Simulation summary

r²SCAN gives LaNi4Cu8 (I4/mmm) a C11 of 254 GPa, a C12 of 60.6 GPa, a C13 of 108 GPa, a C33 of 235 GPa, a C44 of 42.4 GPa and a C66 of 27.0 GPa. r²SCAN+rVV10 gives CaIn₃Bi₄ (C2/m) a C46 of 1.3 GPa.